* BiAg2SbSe4(110) surface (Imma), 5.7 Å thick film: HSE12s electron affinity 3.4 eV